Computed values

formula; case; method; remark; result
bare In0.5Ga0.5As(110); N atom (bonded to 3 H, and to Ga of the surface) of intact adsorbed NH3, coverage 0.69 per nm²; r²SCAN+rVV10; the alloy is an ordered stand-in; "bond length N-H 1.02 Å; bond length N-Ga (to the surface) 2.10 Å; height above the adsorbate-free surface's top heavy atom 1.0 Å"
InGaZnO4 glass; reaction In-O + HCl → In-Cl + H-O of one molecule with one In-O bond, typical In–O bond of 2.15 Å, with 5 O around the attacked In and 1 Ga, 1 Zn and 2 In on the leaving O, at angles of 105°, 106° and 120° to the bond; PBE0-D3(BJ) on r²SCAN+rVV10 geometries; "the same calculation in r2SCAN+rVV10 missed its lab check on reaction energies; a learned potential made the glass; other bonds change too; the search is unsure in glasses with a metal; the molecule falls apart with no barrier"; reaction energy (from the free gas and the empty glass, negative if favourable) 1.06 eV